DFT results

DFT-r2SCAN gives an InCu2Ag2(10-11) slab in R-3m, #166 (7.5 Å slab) (remark: doubtful) a near-Fermi-level density of states (DOS, window half-width ≈ 0.2 eV) of 0.333 states/eV per atom. DFT-PBEsol gives a Ga3RhIr2Mg3(10-10) slab in P-62m, #189 (12.6 Å slab) a near-Fermi-level density of states (DOS, window half-width ≈ 0.2 eV) of 0.393 states/eV per atom. DFT-HSE06 predicts that a Bi2LaSb2(001) slab in Cmcm, #63 (4.7 Å slab) has a near-Fermi-level density of states (DOS, window half-width ≈ 0.2 eV) of 0.290 states/eV per atom. DFT-r2SCAN gives an IrZrBa(100) slab in P4/nmm, #129 (11.7 Å slab) a near-Fermi-level density of states (DOS, window half-width ≈ 0.2 eV) of 1.164 states/eV per atom. DFT (LDA) gives an Al2CuSe4(101) slab in I-42m, #121 (14.3 Å slab) a near-Fermi-level density of states (DOS, window half-width ≈ 0.2 eV) of 0.702 states/eV per atom. DFT-HSE06 predicts that a (101) film of TaCu (about 10 Å thick ({221} on the underlying cubic axes)) has a near-Fermi-level density of states (DOS, window half-width ≈ 0.2 eV) of 0.607 states/eV per atom. SG4 gives a Cu2LaSrSb2(11-20) slab in P-3m1, #164 (6.6 Å slab) a near-Fermi-level density of states (DOS, window half-width ≈ 0.2 eV) of 0.505 states/eV per atom. DFT-HSE06 gives an Ag5MgSr(100) slab in I-4m2, #119 (10.8 Å slab) a near-Fermi-level density of states (DOS, window half-width ≈ 0.2 eV) of 0.352 states/eV per atom. DFT-r2SCAN predicts that a Mo2BC(100) slab in Cmcm, #63 (7.7 Å slab) has a near-Fermi-level density of states (DOS, window half-width ≈ 0.2 eV) of 0.507 states/eV per atom. vdW-DF2 gives an IrNb8(100) slab in I4/mmm, #139 (9.7 Å slab) a near-Fermi-level density of states (DOS, window half-width ≈ 0.2 eV) of 1.245 states/eV per atom. rev-vdW-DF2 predicts that Ti2Nb5Mo in I4/mmm has a near-Fermi-level density of states (DOS, window half-width ≈ 0.2 eV) of 1.583 states/eV per atom. DFT (LDA) gives a Ni2Co2Fe(11-20) slab in R3m, #160 (6.1 Å slab) a near-Fermi-level density of states (DOS, window half-width ≈ 0.2 eV) of 1.333 states/eV per atom, a spin polarisation near the Fermi level of -76.72 % and a max. atomic spin moment m_s of 3.088 Bohr magnetons. DFT-HSE06 predicts that an Al2MgB6(10-10) slab in P6/mmm, #191 (4.5 Å slab) has a near-Fermi-level density of states (DOS, window half-width ≈ 0.2 eV) of 0.250 states/eV per atom. r2SCAN+rVV10 gives a PdCaGe(010) slab in P2_1/c, #14 (11.4 Å slab) a near-Fermi-level density of states (DOS, window half-width ≈ 0.2 eV) of 0.450 states/eV per atom. vdW-DF-cx gives a (010)-oriented slab of Zn3ZrSc (≈13-Å-thick layer with the outermost Sc substituted by Mg, indices in the ordered crystal's lattice basis) a near-Fermi-level density of states (DOS, window half-width ≈ 0.2 eV) of 0.620 states/eV per atom. r2SCAN+rVV10 gives a CuNiBa2(11-20) slab in R3m, #160 (4.3 Å slab) a near-Fermi-level density of states (DOS, window half-width ≈ 0.2 eV) of 0.960 states/eV per atom. DFT-r2SCAN gives a MoVTi2C4(11-20) slab in R3m, #160 (4.5 Å slab) a near-Fermi-level density of states (DOS, window half-width ≈ 0.2 eV) of 0.447 states/eV per atom. DFT-PBEsol gives a Cu3Ni2Y2(100) slab in C2/m, #12 (4.4 Å slab) a near-Fermi-level density of states (DOS, window half-width ≈ 0.2 eV) of 0.453 states/eV per atom. rVV10 predicts that a 2D form of Sn2Se3 in R-3m, #166 (3-layer) has a near-Fermi-level density of states (DOS, window half-width ≈ 0.2 eV) of 0.489 states/eV per atom. HSE06+D3(BJ) gives W2TaS3Se3 in Cm, #8 a near-Fermi-level density of states (DOS, window half-width ≈ 0.2 eV) of 0.236 states/eV per atom. BLYP gives a Ni2As(111) slab in Fm-3m, #225 (12.5 Å slab) a near-Fermi-level density of states (DOS, window half-width ≈ 0.2 eV) of 0.894 states/eV per atom. DFT-r2SCAN gives a GaPt2Fe(100) slab in I4/mmm, #139 (7.8 Å slab) a near-Fermi-level density of states (DOS, window half-width ≈ 0.2 eV) of 0.582 states/eV per atom and a max. atomic spin moment m_s of 3.409 Bohr magnetons. DFT-HSE06 gives a Sc2SbS(11-20) slab in R3m, #160 (5.6 Å slab) a near-Fermi-level density of states (DOS, window half-width ≈ 0.2 eV) of 0.495 states/eV per atom. vdW-DF2 gives a Cr7V(100) slab in I4/mmm, #139 (10.0 Å slab) a near-Fermi-level density of states (DOS, window half-width ≈ 0.2 eV) of 0.916 states/eV per atom.